Calculated properties

| Compound | Space group | System | Functional | Remark | Result |
|---|---|---|---|---|---|
| clean α-Al₂O₃(0001) | - | Cl atom (in Cl3Si; bonded to Si, and to Al of the surface; one of 2 alike) of the adsorbed product of the step SiCl3* → SiCl2* + Cl* (earlier: Si2Cl6 dissociates at its bond to SiCl3; SiCl3 = trichlorosilyl), surface coverage 0.73 nm⁻² | PBEsol ΔSCF on r2SCAN+rVV10 geometries | not checked against measurements; the product may have lower forms | chemical shift ΔEb of the chlorine 2p3/2 binding energy relative to chlorine bonded to silicon in Si₂Cl₆ vapour -2.05 eV |
| HfZrO4 | Pc | La on Zr's site, net spin 2 μB at charge +1 and 1 μB at charge 0 | HSE06 | the same atoms are lower as another defect; the host also self-traps holes; such energies were too low in their lab check | vertical optical ionization energy, hole to the valence band, initial charge state +1 1.95 eV |
| Cl-site P in free-standing BiOCl single layer | - | - | r2SCAN+rVV10 | one charge is never the lowest in HSE06 (negative U); such values missed their lab check | ε(-/2-) − Ev 2.13 eV; Ec − ε(-/2-) 1.07 eV; ε(-1/-2) vs. vacuum -5.58 eV |
| amorphous Al₂O₃ film on amorphous InGaZn₄O₇ | - | Ga atom (bonded to 4 O at 1.82 to 1.90 Å; 3.2 Å from the defect's centre; 3.5 Å into the amorphous InGaZn4O7 from the interface) at an O vacancy with added N (charge +2; spin moment 1 μB; 0.6 Å into the amorphous InGaZn4O7 from the interface) in a stack | r2SCAN ΔSCF on HSE06 geometries | atoms' shifts narrowly missed their lab check; one small model of the interface; the mean of any spin-split line; includes a wider rearrangement of the stack | Ga 2p core-level shift with respect to the mean binding energy in the interior of a-InGaZn₄O₇ without the defect 0.45 eV |
| gaseous ScCl2(OEt) | - | name: dichloro(ethoxo)scandium | G0W0@ωB97X-D3(BJ)//ωB97X-D3(BJ) | not checked against measurements | BE of occupied level 13 (levels counted from the highest, degeneracies grouped) 24.4 eV; BE of occupied level 14 (levels counted from the highest, degeneracies grouped) 30.6 eV; BE of occupied level 15 (levels counted from the highest, degeneracies grouped) 39.9 eV |
| Al₃Ni₂ | P3̄m1, no. 164 | boron interstitial defect, B on the Ni site with the host atom pushed off it, p(B₂H₆) = p(H₂) = 1 bar, assuming no compound formation | RPBE on rescaled r2SCAN geometries | not checked against measurements; the lowest interstitial has a host atom off its site, which may take a high barrier to reach; in the undisturbed crystal it would dissolve less, bind to vacancies more strongly and perhaps move faster | log₁₀ ceq (dissolved B atoms per host atom, T = 100 °C) -16.4; log₁₀ ceq (dissolved B atoms per host atom, T = 400 °C) -6.3 |
| Ir | Fm3̄m, no. 225 | Al solute atom at the (111) surface, Al adatom in a terrace hcp hollow of the unreconstructed stepped (332) surface, 12.5 Å terraces separated by close-packed B steps with triangular microfacets, one adatom per 8.1 Å of step | PBEsol | converged only to about 0.04 eV | change in work function (Φ − Φ_clean) -0.52 eV |
| Li and B co-doped wurtzite ZnO (4.17% and 4.17% of cation sites, respectively) | - | zero external stress, single Zn₄₄Li₂B₂O₄₈ SQS cell, lowest-lying free (unconstrained) switching path found, 48-f.u. cell | PBEsol | not checked against measurements | ferroelectric switching barrier 55.3 meV per formula unit |
| α-cristobalite SiO₂(101) surface with 4.9 single silanol groups per nm² | - | C atom (in C6H15O6Si; bonded to 3 H and C; one of 3 alike) of the adsorbed product of the step O-Si(OEt)3* + O3 → O-Si(OEt)2(OCHMe-OOOH)* (earlier: Si(OEt)4 binds at O-H and loses OEt as EtOH), surface coverage 0.61 nm⁻² | r2SCAN ΔSCF on r2SCAN+rVV10 geometries | not checked against measurements; the product may have lower forms | ΔEB(C 1s) versus C bonded to 3 H and C in Si(OEt)4 vapour 0.31 eV; initial-state part of the C 1s shift (relative to C bonded to 3 H and C in gaseous Si(OEt)4) 0.83 eV; final-state (screening) part of the C 1s shift (relative to C bonded to 3 H and C in gaseous Si(OEt)4) -0.52 eV |
| amorphous In-Zn oxide (In:Zn = 2:1) | - | In atom (bonded to 6 O; 3.47 Å from the defect) at interstitial H (charge -1; as H on metal; nearest metals Zn at 1.8 Å, In at 1.9 Å, Zn at 2.3 Å, Zn at 2.9 Å and In at 3.5 Å) | LAK on r2SCAN geometries | such values missed their lab check, which had only other elements; a learned potential made the glass; usually not the lowest form at this charge; the sign means little, as η is near 1 | ¹¹⁵In nuclear quadrupole coupling constant (C_Q) -180 MHz |
| the aqueous cleavage of the Si-H bond of Si(SiH3)F2-H (a cluster model of silicon) by HF with H3O⁺ | - | 3 further explicit waters, etchant at 1 mol/L, its parts already together, associative path | r2SCAN-D4/SMD//B3LYP-D4 | this method missed its lab check | ΔG(separated reactants → reactant complex) at 25 °C 32.0 kJ mol⁻¹; G_rel of the intermediate (adduct, 25 °C, separated reactants as reference) 41.2 kJ mol⁻¹; G_rel of the second TS (Si–H bond rupture with H transfer, 25 °C, zero at the isolated reactants) 49.6 kJ mol⁻¹; Gibbs free energy change from the separated reactants to the product complex at 25 °C -78.0 kJ mol⁻¹ |
| amorphous InZnO_x (In/Zn = 1/5) | - | O atom (bonded to 1 In and 3 Zn; 3.60 Å from the defect) at interstitial H (charge +1; as a hydroxyl; nearest metals Zn at 2.2 Å, Zn at 2.3 Å, Zn at 2.5 Å, Zn at 2.8 Å and Zn at 2.9 Å) | r²SCAN | not checked against measurements; a learned potential made the glass; without the cell's charged background, about 0.2 eV higher per unit of positive charge; with the core hole its sign may differ | O 1s binding energy shift without final-state effects, relative to the O average in the defect-free film 0.72 eV; initial-state O 1s core-level binding energy shift relative to the same atom in the defect-free structure 0.41 eV |
| In-Ga-Zn oxide (amorphous, 1:2:1 metal atomic ratio) | - | In atom (bonded to 6 O; 3.97 Å from the defect) at an O vacancy (charge +2; the missing O was bonded to 2 Ga and 2 Zn; nearest metals Ga at 2.1 Å, Zn at 2.2 Å, Zn at 2.5 Å, Ga at 2.6 Å and Ga at 3.4 Å) | r²SCAN | not checked against measurements; a learned potential made the glass; without the cell's charged background, about 0.2 eV higher per unit of positive charge; with the core hole its sign may differ | In 1s binding energy shift without final-state effects, relative to the In average in the defect-free film -0.11 eV; initial-state In 1s core-level binding energy shift relative to the same atom in the defect-free structure 0.17 eV |
| amorphous In-Zn oxide (In:Zn = 1:3) | - | O atom (neighbours In at 2.16 Å (which has 5 O), In at 2.21 Å (5 O), In at 2.32 Å (5 O), Zn at 2.48 Å (5 O); 1.65 Å from the defect) at an O vacancy (charge +2; the missing O was bonded to 3 In and 1 Zn; nearest metals In at 2.0 Å, Zn at 2.3 Å, In at 2.4 Å, In at 2.7 Å and In at 3.5 Å), 1 eV broadening, energy scale calibrated to ZnO's measured peak | r2SCAN with a full core hole | not checked against measurements; a learned potential made the glass; includes a lasting rearrangement of the glass | oxygen K-edge photoabsorption cross section at peak 1 of 3 0.98 Mb; oxygen K-edge photoabsorption cross section at peak 2 of 3 0.77 Mb; O K-edge absorption cross section at the 3rd of 3 peaks 0.74 Mb |
| cubic Y2O3 | Ia-3 | N on O's site next to N on O's site, charge +2, spin 1, about C2 symmetry, nucleus: Y with 4 O at 2.18 to 2.21 Å and 2 N at 2.36 Å, 2.36 Å from the atom with the most spin | r2SCAN on HSE06 geometries | the isotropic part lacks core polarization | isotropic hyperfine constant a of yttrium-89 8.12 MHz; ⁸⁹Y dipolar hyperfine coupling constant T (A∥ = A_iso + 2T) -3.32 MHz |
| diamond-cubic Ge | - | substitutional yttrium impurity, at the measured lattice, charge 0, spin 1/2, about C3v symmetry, nucleus: Ge with 4 Ge at 2.43 to 2.61 Å and 1 Y at 2.92 Å, 5.68 Å from the atom with the most spin, mean of 3 alike | PBEsol on HSE06 geometries | this charge is never the stable one; probably depends on the cell's size; sensitive to the k-mesh | atomic spin population (Voronoi partitioning) 0.026 electrons |
| luzonite Ga₀.₇₅Al₀.₂₅As | P4̄3m, no. 215 | tantalum interstitial defect, ordered alloy | r²SCAN | the spin is unsure; a lower state may be missing | on-site magnetic moment of Ta in the 0 charge state, integrated over the PAW sphere 0.51 μB |
| In-Ga-Zn oxide (amorphous, 4:1:1 metal atomic ratio) | - | nearest metal to an H on metal at an O vacancy holding one H (charge -1; with two electrons trapped on metals) | LAK ΔSCF on r2SCAN geometries | not checked against measurements; a learned potential made the glass; most sites may ionize in a larger cell; some sites include a lasting rearrangement of the glass; most sites are probably less stable than at charge +1 | 1-standard-deviation spread of the Zn 2p XPS chemical shift over the 6 sites at which that atom is zinc 0.38 eV |
| 4H-SiC | P63mc | interstitial Rh, 4H polytype, charge 0, spin 1/2, about C1 symmetry, nucleus: Si with 4 C at 1.78 to 1.89 Å, 5.3 Å from the atom with the most spin | r2SCAN on HSE06 geometries | the isotropic part lacks core polarization | isotropic ²⁹Si hyperfine parameter A_iso -19.9 MHz; anisotropic ²⁹Si hyperfine constant b (A∥ = a + 2b) -2.60 MHz |
| CoCp(CO)2 adsorbed on Co/Si-terminated CoSi(100) precovered with 15.4 H per nm² | - | 1.56 nm² cell | rev-vdW-DF2 | - | shortest Co-Si distance (adsorbate Co, surface Si) 2.44 angstrom; nearest-neighbor distance from adsorbate Co to surface Co 2.64 angstrom; shortest C-Co distance (adsorbate C, surface Co) 1.81 angstrom; r_max(Co–C), adsorbate-internal bonds 2.15 angstrom; length of the longest C-C bond within the adsorbed species 1.45 angstrom; r_max(C–O), adsorbate-internal bonds 1.19 angstrom |
| Ru(0001) with a (2×2) O adlayer at quarter-monolayer coverage in hcp hollows | - | band of the C-H stretch of CH3 bonded to three Ru (the lower in wavenumber of 2 such; one mode per cell) at the reacting site after the step AlMe3 → AlMe2* + Me*, in-plane cell area of 1.0 nm² | r2SCAN+rVV10 | not checked against measurements; the product may have lower forms | IIR per cell (E ⊥ surface) 0.0 km/mol |
| ZrSi₂ | Cmcm, no. 63 | vacancy-mediated migration of manganese, replacing Zr, paired with a vacancy on the Zr sublattice, axis lengths c < a < b | optB86b-vdW on r2SCAN geometries | not checked against measurements | Eb(solute–vacancy), with Eb > 0 for attraction 0.09 eV |
| Si–N bond-breaking reaction between HF and SiF₃-NHSi(NH₂)₃ (silicon nitride in the cluster approximation) under aqueous conditions | - | 3 added explicit waters, c(etchant) = 1 mol/L, along the associative path | ωB97M-V/SMD//B3LYP-D4 | this method missed its lab check; the change with temperature is unreliable; another path, with a much lower barrier, may be taken instead; ωB97M-V's Si-N barriers are far below those from measured etch rates | Gibbs free energy of activation ΔG‡ at 80 °C for the greatest climb from the reactants or any previously reached minimum 51.6 kJ mol⁻¹; log10 of the Eyring rate constant per bond (s⁻¹) at 80 °C and 1 M etchant 5.2 |
| tetragonal SrTiO3 | I4/mcm | vanadium (V, which isn't a vacancy) on Ti's site, charge 0, spin 1/2, about C1 symmetry, nucleus: O with 1 V at 1.94 Å, 1 Ti at 1.95 Å and 2 Sr at 2.64 to 2.67 Å, 1.94 Å from the atom with the most spin | r2SCAN on HSE06 geometries | some of the distortion may be the host's own | CQ(¹⁷O) -2.02 MHz; atomic spin population (Voronoi partitioning) 0.019 electrons |
| subsurface interstitial H under the Rh(100) surface | - | the most weakly bound atom of an adsorbed layer of 15.5 H atoms/nm² (9 per cell), with the others left on the surface, most stable site up to 2.15 Å deep | r2SCAN+rVV10 on rescaled rev-vdW-DF2 geometries | the same calculation in rev-vdW-DF2 missed its lab check on pure metals | relative energy vs. surface H 0.68 eV |
| the reaction CH3CO* → CH3C* + O* on Al/Cu-terminated η2-CuAl(001) (axes b < c < a) | - | - | optB88-vdW//rev-vdW-DF2 | not checked against measurements | reaction energy relative to isolated adsorbed species, without coadsorbate interactions -0.53 eV |
| Ta solute at the Σ9 (114)[11̄0] STGB in fcc Cu | - | replacing Cu, 0.92 solute atoms per nm² | r2SCAN + Landauer transport | this method missed its lab check on pure metals' clean boundaries; a lower structure may exist; may not be converged | ΔγGB (specific resistance change from the clean GB) 0.205 fΩ m²; RA product 0.323 fΩ m²; mean electron reflectivity 26.8 %; areal Landauer conductance 0.8291 ×10¹⁵ S/m² |
| amorphous In-Ga oxide (In:Ga = 1:2) | - | O atom (of a hydroxyl; neighbours Ga at 2.09 Å (which has 5 O), In at 2.23 Å (5 O), In at 2.35 Å (6 O); H at 1.007 Å; 1.01 Å from the defect) at interstitial H (charge +1; as a hydroxyl; nearest metals Ga at 2.3 Å, In at 2.4 Å, In at 2.6 Å, Ga at 2.7 Å and In at 2.9 Å) | LAK on r2SCAN geometries | such values missed their lab check; a learned potential made the glass; the sign means little, as η is near 1 | ¹⁷O quadrupolar coupling constant C_Q -3.26 MHz; asymmetry ηQ of the quadrupole coupling tensor 0.73 |
| 2-atom zinc cluster supported on bare β-Si₃N₄(0001) | - | most favorable adsorption geometry found, cluster unreacted with the surface | r2SCAN+rVV10 | this method missed its lab check; the intact adatom is only metastable; the surface is metastable, as it has a lower form; the flat form isn't level | binding energy per atom relative to isolated adatoms (positive = bound) -0.05 eV; ΔE for detaching one adatom to infinite separation on the surface -0.11 eV |
| amorphous In-Ga-Zn oxide (In:Ga:Zn = 2:1:2) | - | In atom (with a share of the trapped electrons; neighbours O at 2.19, 2.19, 2.25 and 2.29 Å; nearest metal In at 2.85 Å; 1.97 Å from the defect) at an O vacancy holding one H (charge -1; as H on metal; the missing O was bonded to 2 In and 2 Zn; nearest metals In at 2.0 Å, Zn at 2.0 Å, In at 2.1 Å, Zn at 2.3 Å and Ga at 3.4 Å) | r²SCAN | not checked against measurements; a learned potential made the glass; it may ionize in a larger cell; metals trap two of the electrons, and in HSE06 such forms are almost never as stable as charge +1; without the cell's charged background, about 0.2 eV higher per unit of positive charge; with the core hole its sign may differ | In 1s binding energy shift without final-state effects, relative to the In average in the defect-free film 0.21 eV; initial-state In 1s core-level binding energy shift relative to the same atom in the defect-free structure 0.28 eV |
| Si₃H₈ adsorbed on Si-terminated PtSi(011) (axes b < a < c) carrying 15.8 preadsorbed Si per nm² | - | in-plane cell area 1.58 nm² | RPBE//rev-vdW-DF2 | the same calculation in rev-vdW-DF2 missed its lab check on clean surfaces; the search may have missed a lower arrangement of the layer | Ead (negative = bound) 0.32 eV; ΔE_ads relative to the clean surface (positive = weaker adsorption) 0.02 eV |
| MgO | Fm-3m | N on O's site next to Na on Mg's site, charge 0, spin 1, about C2v symmetry, nucleus: Mg with 5 O at 2.02 to 2.12 Å and 1 N at 2.22 Å, 2.22 Å from the atom with the most spin, mean of 4 alike | r2SCAN on HSE06 geometries | the isotropic part lacks core polarization | isotropic part of the ²⁵Mg hyperfine tensor 1.89 MHz; axial component b of the ²⁵Mg hyperfine tensor (A∥ = A_iso + 2b) -0.45 MHz |